Computed values

| Compound | Symmetry | Functional | Result |
|---|---|---|---|
| Li₄AuCl₅ | P-1 | r²SCANh | net spin moment 0.00 μ_B/atom |
| Pb₂MgF₆ | P4₂/mnm | DFT-HSE06 | calculated energy gap 5.39 eV |
| MnGeF₈ | C2/m | r²SCAN+U | E_f -2.46 eV/atom |
| Er3Rh5Zn2 | R-3m | DFT-r2SCAN | theoretical density 11.40 g/cm3; ΔE vs. competing phases 34 meV per atom; density of states at the Fermi energy 0.22 per eV per atom |